First-principles data

compound	space group	system	functional	remark	result
ZrSiO4	I41/amd	Sr on Si's site	HSE06	this charge state isn't settled	nearest-neighbour distance dNN of Sr (neighbour: O), charge 0 2.19 Å; off-center distance of the Sr dopant, charge state 0 0.80 Å; nearest-neighbour distance dNN of Sr (neighbour: O), charge -2 2.15 Å; off-center distance of the Sr dopant, charge state -2 0.87 Å
inverse spinel zinc orthostannate	No. 91	Sr_{Zn} defect, on the 4c site with 4 O neighbours at a mean 1.99 Å	DD-RSH-CAM	-	nearest-neighbour distance dNN of Sr (neighbour: O), charge +1 2.22 Å; off-center distance of the Sr dopant, charge state +1 0.05 Å; nearest-neighbour distance dNN of Sr (neighbour: O), charge 0 2.25 Å; off-center distance of the Sr dopant, charge state 0 0.04 Å
ceria (CeO2)	No. 225	Sr_{Ce} defect	DD-RSH-CAM	-	nearest-neighbour distance dNN of Sr (neighbour: O), charge +2 2.44 Å; off-center distance of the Sr dopant, charge state +2 0.00 Å; nearest-neighbour distance dNN of Sr (neighbour: O), charge 0 2.46 Å; off-center distance of the Sr dopant, charge state 0 0.05 Å; nearest-neighbour distance dNN of Sr (neighbour: O), charge -2 2.52 Å; off-center distance of the Sr dopant, charge state -2 0.00 Å